Formula; Symmetry; Theory; Absorptive part of the interband relative permittivity at 3 eV; Absorptive part of the interband relative permittivity at 5 eV
tetragonal thorium germanide Th₃Ge₂; P4/mbm, tetragonal; r²SCAN; 14; 8.6